r2SCAN predicts that the (010) surface plane of VPd₆Cu₅ (No. 65) (5.8 Å thick layer) has a mean distance to the nearest neighbour of 2.563 Å, a distance between the film's outermost nuclei of 3.975 Å and a shortest distance between two atoms of 2.553 Å. r2SCAN gives the (110) surface plane of Ta₂NbMo₃ (No. 123) (4.5 Å thick layer) a mean distance to the nearest neighbour of 2.653 Å, a distance between the film's outermost nuclei of 2.156 Å and a shortest distance between two atoms of 2.647 Å. PBEsol predicts that the (11-20) surface of RbGeVCl6 (P312) (9.8 Å film) has a mean distance to the nearest neighbour of 2.407 Å, a distance between the film's outermost nuclei of 9.699 Å and a shortest distance between two atoms of 2.196 Å. r2SCAN predicts that the (112̄0) surface plane of BaSrSeTe (No. 160) (9.3 Å thick layer) has a mean distance to the nearest neighbour of 3.119 Å, a distance between the film's outermost nuclei of 7.404 Å and a shortest distance between two atoms of 3.028 Å. r2SCAN gives the (001) surface plane of ScNbGe (No. 139) (7.4 Å thick layer) a mean distance to the nearest neighbour of 2.779 Å, a distance between the film's outermost nuclei of 5.011 Å and a shortest distance between two atoms of 2.754 Å. r2SCAN gives the (100) surface plane of BaRhPdSb₂ (No. 129) (4.7 Å thick layer) a mean distance to the nearest neighbour of 2.705 Å, a distance between the film's outermost nuclei of 3.148 Å and a shortest distance between two atoms of 2.547 Å. r2SCAN predicts that the (112̄0) surface plane of HgZn₃STe₃ (No. 156) (4.2 Å thick layer) has a mean distance to the nearest neighbour of 2.473 Å, a distance between the film's outermost nuclei of 3.097 Å and a shortest distance between two atoms of 2.252 Å. r2SCAN predicts that the (10-11) surface of Mg4YCu2 (R-3m) (8.1 Å film) has a mean distance to the nearest neighbour of 2.688 Å, a distance between the film's outermost nuclei of 7.410 Å and a shortest distance between two atoms of 2.601 Å. r2SCAN gives the (10-10) surface of Y3PtAu2In3 (P-62m) (13.3 Å film) a mean distance to the nearest neighbour of 2.863 Å, a distance between the film's outermost nuclei of 11.68 Å and a shortest distance between two atoms of 2.759 Å. r2SCAN gives the (112̄0) surface plane of TaSi₂C₃ (No. 156) (7.0 Å thick layer) a mean distance to the nearest neighbour of 1.794 Å, a distance between the film's outermost nuclei of 5.895 Å and a shortest distance between two atoms of 1.379 Å. r2SCAN gives the (100) surface plane of Pd₄AuIn (No. 12) (4.2 Å thick layer) a mean distance to the nearest neighbour of 2.693 Å, a distance between the film's outermost nuclei of 2.651 Å and a shortest distance between two atoms of 2.651 Å. r2SCAN gives the (100) surface of LaRhPtAl2 (P4/nmm) (4.3 Å film) a mean distance to the nearest neighbour of 2.477 Å, a distance between the film's outermost nuclei of 3.230 Å and a shortest distance between two atoms of 2.435 Å. r2SCAN gives the (11-20) surface of Ti4SiC2Sb (P-6m2) (7.8 Å film) a mean distance to the nearest neighbour of 2.216 Å, a distance between the film's outermost nuclei of 7.633 Å and a shortest distance between two atoms of 1.991 Å. r2SCAN predicts that the (101) surface of Ta3WRu2 (P4/mmm) (9.0 Å film) has a mean distance to the nearest neighbour of 2.628 Å, a distance between the film's outermost nuclei of 7.697 Å and a shortest distance between two atoms of 2.499 Å. r2SCAN gives the (100) surface plane of Ag₄Cu₃ (No. 107) (7.1 Å thick layer) a mean distance to the nearest neighbour of 2.577 Å, a distance between the film's outermost nuclei of 7.365 Å and a shortest distance between two atoms of 2.381 Å. PBEsol predicts that the (110) surface plane of Ti₂MnFe (No. 123) (6.2 Å thick layer) has a mean distance to the nearest neighbour of 2.489 Å, a distance between the film's outermost nuclei of 4.208 Å and a shortest distance between two atoms of 2.419 Å. r2SCAN gives the (001) surface plane of Ti₂Sn (No. 63) (11.1 Å thick layer) a mean distance to the nearest neighbour of 2.837 Å, a distance between the film's outermost nuclei of 9.063 Å and a shortest distance between two atoms of 2.794 Å. r2SCAN gives the (110) surface plane of TiTaIr₂ (No. 123) (6.1 Å thick layer) a mean distance to the nearest neighbour of 2.652 Å, a distance between the film's outermost nuclei of 4.521 Å and a shortest distance between two atoms of 2.577 Å. r2SCAN gives the (11-20) surface of C40 TiSi2 (P6222) (6.2 Å film) a mean distance to the nearest neighbour of 2.528 Å, a distance between the film's outermost nuclei of 4.651 Å and a shortest distance between two atoms of 2.511 Å. r2SCAN predicts that the (101) surface of Sr2BiF2 (I4/mmm) (15.5 Å film) has a mean distance to the nearest neighbour of 2.612 Å, a distance between the film's outermost nuclei of 14.01 Å and a shortest distance between two atoms of 2.367 Å. r2SCAN gives the (010) surface of MgTiAu4 (Cmmm) (4.3 Å film) a mean distance to the nearest neighbour of 2.822 Å, a distance between the film's outermost nuclei of 2.905 Å and a shortest distance between two atoms of 2.822 Å. r2SCAN predicts that the (10-11) surface of NiCu (R-3m) (8.5 Å film) has a mean distance to the nearest neighbour of 2.431 Å, a distance between the film's outermost nuclei of 7.923 Å and a shortest distance between two atoms of 2.387 Å. PBEsol gives a (100) film of KLiS (about 13 Å thick, with Rb for the outermost K) a mean distance to the nearest neighbour of 2.646 Å, a height between the outermost atoms of 11.21 Å and a distance from a replaced site to the nearest atom of the rest of the film of 3.229 Å. r2SCAN gives the (100) surface plane of Pt₂NiCu₃ (No. 12) (7.8 Å thick layer) a mean distance to the nearest neighbour of 2.519 Å, a distance between the film's outermost nuclei of 6.385 Å and a shortest distance between two atoms of 2.497 Å.